DFT results

| Formula | Case | Theory | Remark | Initial-state ΔBE(O 1s) vs. the O mean in the defect-free film [eV] | Initial-state O 1s core-level binding energy shift relative to the same atom in the defect-free structure [eV] |
|---|---|---|---|---|---|
| amorphous InGaZnO4 of low density (5.24 g/cm³) | O atom (bonded to 1 In and 3 Zn; 3.44 Å from the defect) at an O vacancy (charge 0; the missing O was bonded to 2 Ga and 1 Zn; nearest metals Zn at 1.4 Å, Ga at 1.7 Å, Ga at 2.8 Å, Ga at 3.6 Å and In at 3.7 Å) | r2SCAN | not checked against measurements; a learned potential made the glass; with the core hole its sign may differ | 0.43 | 0.10 |